| Compound | System | Theory | Remark | Result |
|---|---|---|---|---|
| reaction Ir(acac)(CO)2* + O* → Ir(CH3C(O)CC(CH3)O)(CO)2* + OH* on Ir(111) precovered with 7.4 O per nm² | 1.61 nm² cell, acac: acetylacetonate | harmonic transition-state theory on r2SCAN+rVV10//rev-vdW-DF2 | the same calculation in rev-vdW-DF2 missed its lab check on clean surfaces' barriers; the barrier may be far too high, as the path may not begin at the reactant's lowest pose; may be too fast, as any rise to the separated fragments isn't counted | log10 of the forward rate coefficient in s⁻¹ per surface site at 200 °C, for unit coverages of the reactants -8.2; log10 of the forward rate coefficient in s⁻¹ per surface site at 300 °C, for unit coverages of the reactants -4.7; log10 of the forward rate coefficient in s⁻¹ per surface site at 400 °C, for unit coverages of the reactants -2.3 |
| surface step RhCl(PF3)2* + B* → Rh(PF3)2* + BCl* on an Rh(111) slab carrying 23.5 preadsorbed B atoms per nm² | 1.57 nm² cell | harmonic transition-state theory on rev-vdW-DF2 | this method missed its lab check on clean surfaces' barriers; the surface itself rearranges; a bond is so stretched that an adsorbate may be little more than its pieces; the layer rearranges into a higher form than its reference, and a lower one may exist; it may split as it lands; the layer has a lower arrangement that the search missed; the barrier may be far too high, as the path may not begin at the reactant's lowest pose; the search may have missed a lower arrangement of the layer; may be too fast, as any rise to the separated fragments isn't counted | log10 of the forward rate coefficient in s⁻¹ per surface site at 200 °C, for unit coverages of the reactants -1.4; log10 of the forward rate coefficient in s⁻¹ per surface site at 300 °C, for unit coverages of the reactants 1.1; log10 of the forward rate coefficient in s⁻¹ per surface site at 400 °C, for unit coverages of the reactants 2.8 |
| decomposition of surface-bound HCOOH to surface-bound HCOO and H on Mo(110) with 10.7 coadsorbed CO per nm² | 1.12 nm² cell | harmonic transition-state theory on rev-vdW-DF2 | this method missed its lab check on clean surfaces' barriers | log10 of the forward rate constant in s⁻¹ at 200 °C 6.3; log10 of the forward rate constant in s⁻¹ at 300 °C 7.6; log10 of the forward rate constant in s⁻¹ at 400 °C 8.5; log10 kb (s⁻¹ per site, unit coverages) at 300 °C -0.9 |
| reaction NiCl2* + Si* → NiCl* + SiCl* on Ni/Si-terminated NiSi(010) (axes b < a < c) | - | harmonic transition-state theory on rev-vdW-DF2 | this method missed its lab check on barriers; the barrier may be too low, as DFT didn't follow the whole path | log10 of the forward rate coefficient in s⁻¹ per surface site at 200 °C, for unit coverages of the reactants 9.0; log10 of the forward rate coefficient in s⁻¹ per surface site at 300 °C, for unit coverages of the reactants 9.6; log10 of the forward rate coefficient in s⁻¹ per surface site at 400 °C, for unit coverages of the reactants 10.1; log10 kb (s⁻¹ per site, unit coverages) at 300 °C 4.8 |
| cleavage of C2H2* into CHC* + H* on a D0₂₃ ZrAl3(110) slab terminated by Al | - | harmonic transition-state theory on RPBE//rev-vdW-DF2 | - | log10 of the forward rate constant in s⁻¹ at 200 °C -2.5; log10 of the forward rate constant in s⁻¹ at 300 °C 0.4; log10 of the forward rate constant in s⁻¹ at 400 °C 2.4; log10 kb (s⁻¹ per site, unit coverages) at 300 °C 6.3; log10 of the reactive sticking coefficient at 300 °C -0.9 |
| reaction Ru(CH2CHCHCH2)(PhEt)* → Ru(cyclo[C(CH2CH2)CHCHCHCHCH])(CH2CHCHCH2)* + H* on Ru(10-15) precovered with 5.9 O per nm² | 1.69 nm² cell, PhEt: ethylbenzene | harmonic transition-state theory on r2SCAN+rVV10//rev-vdW-DF2 | the same calculation in rev-vdW-DF2 missed its lab check on clean surfaces' barriers; the layer rearranges into a higher form than its reference, and a lower one may exist; the search may have missed a lower arrangement of the layer; may be too fast, as any rise to the separated fragments isn't counted | log10 of the forward rate constant in s⁻¹ at 200 °C 5.9; log10 of the forward rate constant in s⁻¹ at 300 °C 6.8; log10 of the forward rate constant in s⁻¹ at 400 °C 7.5; log10 of the reactive uptake coefficient at 300 °C, excluding site blocking by the layer 0.0 |
| the reaction CoH(PF3)4* + H* → Co(PF3)4* + H2* on Si-terminated CoSi2(111) precovered with 8.1 H per nm² | 1.49 nm² cell | harmonic transition-state theory on r2SCAN+rVV10//rev-vdW-DF2 | the same calculation in rev-vdW-DF2 missed its lab check on clean surfaces' barriers; the layer has a lower arrangement that the search missed; may be too fast, as any rise to the separated fragments isn't counted; further bonds break past the saddle | log10 of the forward rate coefficient in s⁻¹ per surface site at 200 °C, for unit coverages of the reactants -1.8; log10 of the forward rate coefficient in s⁻¹ per surface site at 300 °C, for unit coverages of the reactants 0.9; log10 of the forward rate coefficient in s⁻¹ per surface site at 400 °C, for unit coverages of the reactants 2.9 |
| reaction Ni(CH2CHCH2)(Cp)* → Ni(cyclo[CCHCHCHCH])(CH2CHCH2)* + H* on Al/Ni-terminated NiAl(110) precovered with 12.8 Al per nm² | 0.94 nm² cell | harmonic transition-state theory on RPBE//rev-vdW-DF2 | the surface itself rearranges; a lower path, on which other bonds change too, may exist | log10 of the forward rate constant in s⁻¹ at 200 °C -9.1; log10 of the forward rate constant in s⁻¹ at 300 °C -5.3; log10 of the forward rate constant in s⁻¹ at 400 °C -2.6; log10 of the reactive sticking coefficient at 300 °C -17.7 |
| the reaction CHCCHCO* → CHCCH* + CO* on Al/Ru-terminated RuAl(110) | - | harmonic transition-state theory on r2SCAN+rVV10//rev-vdW-DF2 | the same calculation in rev-vdW-DF2 missed its lab check on barriers; the slab's lower magnetic state isn't used | log10 of the forward rate constant in s⁻¹ at 200 °C 5.9; log10 of the forward rate constant in s⁻¹ at 300 °C 7.3; log10 of the forward rate constant in s⁻¹ at 400 °C 8.2; log10 kb (s⁻¹ per site, unit coverages) at 300 °C 3.5; log10 of the reactive sticking coefficient at 300 °C 0.0 |